Formula, Case, Theory, Bond length O-C [Å], Height above the adsorbate-free surface's top heavy atom [Å]
(101)-oriented α-cristobalite SiO2 with a single-silanol surface concentration of 4.9 × 10¹⁴ cm⁻², "O atom (in a molecule with no bond to the surface; bonded to C; one of 6 alike) of intact adsorbed dicobalt hexacarbonyl tert-butylacetylene, surface coverage 0.61 nm⁻²", r²SCAN+rVV10, 1.14, 6.0